Relaxed structures from a DFT study of C on Si's site next to a vacancy of Si in Si3N4 (P63/m)

They can include metastable forms and reference structures, such as a clean host or a free molecule. Learned potentials proposed many of the starting structures, and made any amorphous part.

A periodic cell (CN96Si70, net moment 2 μB), relaxed in HSE06:
167
Lattice="0 -13.1593 0 11.3963 -6.5797 0 -3.7988 6.5797 11.6104" pbc="T T T"
N 8.623 -15.353 0.736
Si 5.399 -14.681 0.729
Si 2.46 -14.3 0.717
Si 10.025 -14.336 0.712
N 5.154 -12.959 0.721
N 1.385 -11.172 0.727
N 8.99 -11.243 0.718
Si -0.215 -10.495 0.715
N 4.875 -8.946 0.716
N 0.017 -8.783 0.717
Si 1.61 -8.1 0.721
N 1.417 -6.376 0.727
N 8.995 -6.37 0.728
Si 3.606 -3.919 0.733
N 1.096 -2.208 0.697
N 3.819 -2.198 0.733
Si 7.391 -10.588 0.787
Si 9.327 -8.034 0.794
N 5.167 -4.636 0.76
N 7.888 -8.967 1.494
N 10.367 -17.574 2.174
Si 7.794 -15.87 2.175
N 6.242 -15.105 2.182
N 10.01 -13.39 2.17
N 2.406 -13.333 2.171
Si 5.123 -12.042 2.183
Si 9.853 -11.675 2.166
Si 2.222 -11.6 2.182
N 6.583 -11.144 2.174
N 3.823 -10.908 2.232
Si 4.064 -9.169 2.197
N 2.456 -8.509 2.189
N 10.293 -8.356 2.168
Si 1.402 -5.434 2.181
Si 8.95 -5.418 2.172
Si 5.929 -5.112 2.24
N 0.023 -4.384 2.174
N 2.775 -4.387 2.191
N 7.549 -4.435 2.19
Si 0.339 -2.684 2.171
N 5.747 -6.782 2.59
N 7.893 -8.976 2.862
Si 7.415 -10.612 3.548
Si 9.336 -8.046 3.543
N 8.617 -15.372 3.628
Si 5.396 -14.689 3.636
Si 10.012 -14.337 3.625
N 5.178 -12.966 3.641
N 9 -11.256 3.623
N 1.376 -11.177 3.633
Si -0.215 -10.493 3.625
N 0.004 -8.781 3.624
Si 1.59 -8.095 3.634
N 1.41 -6.373 3.639
N 8.97 -6.383 3.627
Si 3.557 -3.853 3.645
N 1.091 -2.203 3.649
N 3.795 -2.153 3.633
Si 2.439 -1.111 3.637
N 4.853 -8.606 3.711
C 5.538 -7.362 3.707
N 5.16 -4.452 3.66
N 6.593 -10.945 5.019
N 5.929 -6.814 4.969
N -1.386 -1.985 5.031
Si 5.177 -11.993 5.064
Si 2.209 -11.622 5.092
N 3.809 -10.94 5.06
Si 3.999 -9.233 5.115
N 2.417 -8.54 5.093
N -1.413 -6.809 5.081
Si 1.386 -5.428 5.09
Si 8.967 -5.426 5.076
Si -1.577 -5.09 5.086
Si 5.958 -5.03 5.056
N -0.001 -4.397 5.075
N 2.769 -4.391 5.097
N 7.574 -4.416 5.086
Si 0.23 -2.69 5.067
Si 7.801 -2.692 5.085
N 6.234 -1.959 5.092
N 2.39 -0.181 5.089
N -1.022 2.163 5.078
N 7.579 -8.748 6.367
N 8.61 -15.351 6.535
N 5.234 -12.935 6.516
N 1.38 -11.184 6.543
N 8.967 -11.186 6.516
Si -0.207 -10.495 6.536
Si 7.39 -10.472 6.493
N -0.005 -8.778 6.534
Si 1.581 -8.097 6.547
Si 9.179 -8.09 6.493
Si -1.388 -7.749 6.537
Si 6.157 -7.747 6.455
N 1.407 -6.372 6.543
N 8.994 -6.374 6.52
N 5.164 -4.604 6.534
Si 3.582 -3.893 6.546
N 1.005 -2.168 6.514
N 3.797 -2.18 6.54
Si 5.389 -1.508 6.538
Si 2.409 -1.141 6.542
N 4.8 -8.785 6.559
N 6.582 -10.961 7.949
N 6.189 -6.799 7.92
N -1.393 -1.975 7.946
Si 5.184 -11.999 7.976
N 3.794 -10.979 7.988
Si 3.991 -9.27 8.008
N 2.421 -8.539 7.994
N -1.425 -6.784 7.976
Si 1.38 -5.415 7.992
Si -1.596 -5.059 7.977
Si 6.005 -5.071 7.969
N -0.008 -4.386 7.97
N 2.781 -4.393 8
N 7.592 -4.391 7.983
Si 0.209 -2.667 7.972
Si 7.795 -2.675 7.988
N 6.214 -1.968 7.996
N 2.387 -0.22 7.981
Si -2.419 1.157 7.98
Si 2.2 1.496 8.016
N -1.021 2.175 7.984
Si 7.38 -10.491 9.422
N -0.012 -8.755 9.438
N 4.816 -8.755 9.435
N 7.6 -8.777 9.388
Si 1.586 -8.091 9.446
Si -1.392 -7.725 9.434
Si 6.218 -7.744 9.394
N 1.42 -6.359 9.444
N -2.429 -4.608 9.428
N 5.174 -4.637 9.428
Si 3.601 -3.898 9.45
N 1.019 -2.186 9.407
Si -2.206 -1.517 9.415
N -2.393 0.205 9.426
N 5.247 0.212 9.424
N 1.378 2.017 9.442
Si -0.199 2.68 9.438
N -2.799 4.414 9.437
N 3.809 -2.198 9.512
Si 5.379 -1.509 9.454
Si 2.411 -1.12 9.513
N 2.43 -0.183 10.847
Si 5.133 -12.002 10.876
N 6.571 -10.994 10.876
N 3.785 -10.95 10.899
Si 4.007 -9.256 10.891
N 2.439 -8.518 10.891
N -1.41 -6.771 10.88
N 6.202 -6.81 10.862
Si 1.377 -5.413 10.895
Si 6.021 -5.091 10.867
Si -1.587 -5.048 10.881
N 0.003 -4.377 10.875
N 2.806 -4.389 10.92
N 7.602 -4.399 10.884
Si 0.227 -2.652 10.863
Si 7.824 -2.69 10.893
N -1.364 -1.952 10.869
N 6.209 -1.987 10.923
Si -2.402 1.15 10.883
Si 2.202 1.438 10.905
N -1.014 2.177 10.887

A periodic cell (CN96Si70, net moment 2 μB), relaxed in DD-r2SCAN (24.8% exact exchange):
167
Lattice="0 -13.1054 0 11.3496 -6.5527 0 -3.7832 6.5527 11.5686" pbc="T T T"
N 8.585 -15.291 0.734
Si 5.374 -14.62 0.727
Si 9.983 -14.28 0.71
Si 2.446 -14.245 0.715
N 5.133 -12.906 0.719
N 8.954 -11.196 0.716
N 1.381 -11.129 0.725
Si -0.212 -10.454 0.714
N 4.849 -8.92 0.716
N 0.017 -8.748 0.716
Si 1.603 -8.065 0.72
N 1.41 -6.349 0.725
N 8.957 -6.342 0.726
Si 3.594 -3.904 0.731
N 1.087 -2.201 0.696
N 3.802 -2.19 0.73
Si 7.361 -10.547 0.784
Si 9.285 -7.998 0.791
N 5.148 -4.617 0.757
N 7.851 -8.929 1.488
N 10.326 -17.502 2.168
Si 7.758 -15.804 2.168
N 6.212 -15.043 2.175
N 2.395 -13.284 2.164
N 9.969 -13.337 2.163
Si 5.104 -11.994 2.176
Si 2.212 -11.559 2.175
Si 9.812 -11.629 2.159
N 6.556 -11.098 2.167
N 3.806 -10.868 2.223
Si 4.043 -9.139 2.196
N 2.446 -8.474 2.183
N 10.244 -8.323 2.161
Si 1.397 -5.41 2.173
Si 8.912 -5.394 2.165
Si 5.907 -5.095 2.23
N 0.022 -4.366 2.167
N 2.765 -4.37 2.183
N 7.518 -4.416 2.183
Si 0.332 -2.672 2.163
N 5.73 -6.76 2.578
N 7.855 -8.938 2.855
Si 7.385 -10.569 3.536
Si 9.293 -8.011 3.531
N 8.579 -15.31 3.616
Si 5.372 -14.628 3.624
Si 9.969 -14.281 3.613
N 5.155 -12.912 3.629
N 8.964 -11.209 3.611
N 1.372 -11.134 3.621
Si -0.212 -10.451 3.613
N 0.004 -8.746 3.612
Si 1.583 -8.059 3.622
N 8.931 -6.355 3.614
N 1.404 -6.346 3.626
N 5.141 -4.441 3.647
Si 3.546 -3.841 3.632
N 1.082 -2.196 3.636
N 3.779 -2.147 3.621
Si 2.426 -1.112 3.625
N 4.834 -8.578 3.699
C 5.519 -7.336 3.691
Si 5.156 -11.944 5.048
N 3.793 -10.897 5.043
N 6.567 -10.901 5.002
N 5.907 -6.789 4.952
Si 5.935 -5.012 5.038
Si 0.225 -2.679 5.049
N -1.384 -1.977 5.012
Si 2.201 -11.579 5.074
Si 3.981 -9.197 5.099
N 2.407 -8.504 5.075
N -1.407 -6.784 5.064
Si 1.381 -5.404 5.072
Si 8.931 -5.402 5.059
Si -1.57 -5.072 5.068
N -0.002 -4.38 5.057
N 2.759 -4.373 5.079
N 7.543 -4.397 5.069
Si 7.766 -2.68 5.067
N 6.205 -1.952 5.074
N 2.38 -0.185 5.071
N -1.017 2.154 5.06
N 7.548 -8.714 6.346
Si 6.131 -7.719 6.432
N 8.572 -15.29 6.512
N 5.211 -12.881 6.494
N 1.376 -11.14 6.52
N 8.931 -11.142 6.493
Si -0.204 -10.453 6.513
Si 7.362 -10.431 6.471
N 4.779 -8.751 6.537
N -0.005 -8.743 6.511
Si 1.574 -8.062 6.524
Si 9.14 -8.056 6.47
Si -1.384 -7.72 6.513
N 1.401 -6.344 6.52
N 8.957 -6.347 6.497
N 5.145 -4.588 6.511
Si 3.569 -3.879 6.523
N 0.998 -2.162 6.49
N 3.781 -2.173 6.517
Si 5.366 -1.5 6.516
Si 2.397 -1.14 6.52
Si 5.164 -11.949 7.949
N 6.557 -10.916 7.921
N -1.419 -6.76 7.948
N 6.164 -6.775 7.892
Si 5.981 -5.054 7.94
Si -1.589 -5.042 7.949
N -0.008 -4.369 7.942
Si 0.205 -2.656 7.942
N -1.39 -1.967 7.918
N 3.779 -10.935 7.96
Si 3.972 -9.232 7.98
N 2.409 -8.505 7.966
Si 1.375 -5.393 7.964
N 2.771 -4.376 7.972
N 7.56 -4.374 7.955
Si 7.76 -2.665 7.96
N 6.186 -1.96 7.968
N 2.376 -0.223 7.952
Si -2.408 1.154 7.952
Si 2.191 1.487 7.988
N -1.016 2.167 7.956
Si 7.352 -10.45 9.389
N -0.012 -8.721 9.405
N 4.795 -8.72 9.402
N 7.569 -8.741 9.356
Si 1.578 -8.057 9.413
Si -1.388 -7.697 9.401
Si 6.19 -7.715 9.362
N 1.413 -6.332 9.411
N -2.417 -4.591 9.395
N 5.154 -4.62 9.395
Si 3.588 -3.883 9.416
N 1.013 -2.18 9.372
Si -2.198 -1.509 9.381
Si 5.355 -1.501 9.421
N -2.384 0.205 9.392
N 5.225 0.213 9.391
N 1.375 2.006 9.408
Si -0.196 2.667 9.405
N -2.79 4.394 9.404
N 3.793 -2.191 9.477
Si 2.4 -1.117 9.481
Si 5.114 -11.951 10.838
N 6.547 -10.948 10.838
N 6.177 -6.785 10.824
N -1.405 -6.747 10.842
Si 5.997 -5.073 10.829
Si -1.58 -5.032 10.843
N 0.003 -4.361 10.839
N 7.57 -4.382 10.846
Si 0.222 -2.645 10.818
N -1.36 -1.943 10.83
N 2.417 -0.184 10.807
Si -2.391 1.147 10.845
N -1.008 2.169 10.848
N 3.77 -10.905 10.86
Si 3.987 -9.219 10.853
N 2.426 -8.484 10.852
Si 1.372 -5.391 10.856
N 2.795 -4.371 10.882
Si 7.788 -2.679 10.854
N 6.18 -1.979 10.886
Si 2.194 1.428 10.867

A periodic cell (CN96Si70, net moment 2 μB), relaxed in r2SCAN:
167
Lattice="0 -13.173 0 11.4081 -6.5865 0 -3.8027 6.5865 11.6245" pbc="T T T"
N 8.629 -15.37 0.736
Si 5.402 -14.695 0.731
Si 10.034 -14.354 0.714
Si 2.458 -14.318 0.719
N 5.159 -12.972 0.722
N 8.997 -11.253 0.72
N 1.388 -11.187 0.728
Si -0.212 -10.507 0.718
N 4.88 -8.934 0.711
N 0.017 -8.793 0.719
Si 1.613 -8.108 0.723
N 1.417 -6.382 0.729
N 9.002 -6.375 0.729
Si 3.61 -3.925 0.735
N 1.094 -2.213 0.7
N 3.821 -2.202 0.734
Si 7.394 -10.596 0.787
Si 9.332 -8.041 0.796
N 5.172 -4.648 0.762
N 7.887 -8.971 1.489
N 10.379 -17.594 2.178
Si 7.799 -15.883 2.179
N 6.245 -15.121 2.185
N 2.406 -13.351 2.175
N 10.018 -13.404 2.173
Si 5.13 -12.053 2.186
Si 9.861 -11.688 2.169
Si 2.226 -11.616 2.186
N 6.591 -11.157 2.178
N 3.826 -10.922 2.237
Si 4.075 -9.177 2.181
N 2.459 -8.52 2.192
N 10.298 -8.364 2.173
Si 1.403 -5.44 2.184
Si 8.958 -5.422 2.176
Si 5.941 -5.12 2.244
N 0.021 -4.388 2.178
N 2.779 -4.394 2.195
N 7.559 -4.436 2.192
Si 0.333 -2.686 2.175
N 5.776 -6.791 2.59
N 7.893 -8.982 2.876
Si 9.34 -8.053 3.55
N 8.624 -15.386 3.634
Si 5.399 -14.702 3.642
Si 10.022 -14.353 3.63
N 5.182 -12.979 3.646
N 9.009 -11.267 3.629
N 1.377 -11.192 3.638
Si 7.421 -10.622 3.553
Si -0.213 -10.506 3.631
N 0.004 -8.791 3.629
Si 1.593 -8.103 3.636
N 1.411 -6.38 3.643
N 8.976 -6.388 3.632
N 3.798 -2.158 3.639
Si 2.438 -1.117 3.643
N 4.86 -8.619 3.71
C 5.553 -7.376 3.707
N 5.168 -4.463 3.665
Si 3.564 -3.861 3.65
N 1.089 -2.207 3.655
N 6.6 -10.959 5.027
N 5.94 -6.823 4.979
N -1.389 -1.986 5.039
Si 5.182 -12.006 5.071
Si 2.211 -11.638 5.098
N 3.812 -10.953 5.067
Si 4.002 -9.243 5.117
N 2.42 -8.549 5.098
N -1.414 -6.818 5.088
Si 1.388 -5.434 5.097
Si 8.976 -5.431 5.084
Si -1.578 -5.098 5.093
Si 5.967 -5.038 5.063
N -0.002 -4.402 5.082
N 2.774 -4.397 5.104
N 7.583 -4.418 5.093
Si 0.227 -2.692 5.075
Si 7.807 -2.692 5.092
N 6.238 -1.961 5.099
N 2.392 -0.185 5.097
N -1.022 2.164 5.085
N 7.587 -8.76 6.377
N 8.616 -15.368 6.544
N 5.237 -12.948 6.525
N 8.977 -11.201 6.525
Si -0.206 -10.508 6.544
Si 7.399 -10.486 6.502
N -0.005 -8.789 6.541
Si 9.187 -8.097 6.502
Si -1.391 -7.76 6.545
Si 6.162 -7.759 6.465
N 9.002 -6.38 6.529
N 5.171 -4.611 6.543
N 1.003 -2.172 6.525
Si 5.393 -1.508 6.547
N 1.381 -11.199 6.552
N 4.803 -8.797 6.566
Si 1.583 -8.104 6.553
N 1.409 -6.378 6.551
Si 3.588 -3.9 6.555
N 3.8 -2.184 6.551
Si 2.409 -1.146 6.552
N 6.194 -6.81 7.932
Si 5.189 -12.011 7.987
N 3.797 -10.991 7.998
N 6.59 -10.974 7.96
Si 3.992 -9.28 8.016
N 2.421 -8.55 8.003
N -1.426 -6.795 7.987
Si 1.382 -5.421 8.002
Si -1.597 -5.068 7.988
Si 6.012 -5.081 7.979
N -0.008 -4.392 7.981
N 2.785 -4.4 8.011
N 7.599 -4.397 7.993
Si 0.205 -2.67 7.985
Si 7.8 -2.678 7.998
N -1.397 -1.977 7.957
N 6.218 -1.969 8.007
N 2.389 -0.224 7.995
Si -2.421 1.158 7.991
Si 2.202 1.494 8.025
N -1.021 2.176 7.994
Si 7.39 -10.504 9.434
N 4.818 -8.766 9.446
N 7.607 -8.787 9.4
Si 6.221 -7.755 9.408
Si -1.395 -7.737 9.447
N -2.432 -4.617 9.44
N 5.181 -4.644 9.44
N 1.016 -2.191 9.421
Si -2.209 -1.518 9.428
N -2.396 0.205 9.438
N 5.246 0.213 9.438
N -2.804 4.416 9.45
N -0.012 -8.767 9.45
Si 1.586 -8.099 9.457
N 1.421 -6.366 9.456
Si 3.607 -3.907 9.463
N 3.812 -2.203 9.527
Si 5.383 -1.51 9.467
Si 2.408 -1.134 9.524
N 1.38 2.013 9.455
Si -0.199 2.68 9.45
Si 5.144 -12.013 10.891
N 3.789 -10.965 10.912
N 6.581 -11.005 10.89
Si 4.007 -9.267 10.904
N 2.438 -8.531 10.904
N -1.413 -6.782 10.895
N 6.207 -6.819 10.876
Si 1.376 -5.418 10.908
Si -1.588 -5.057 10.894
Si 6.027 -5.098 10.882
N 0.002 -4.384 10.883
N 2.809 -4.397 10.933
N 7.609 -4.404 10.899
Si 0.231 -2.653 10.889
Si 7.829 -2.693 10.907
N -1.369 -1.957 10.882
N 6.214 -1.987 10.938
N 2.436 -0.187 10.862
Si -2.404 1.151 10.897
Si 2.203 1.442 10.922
N -1.014 2.178 10.901
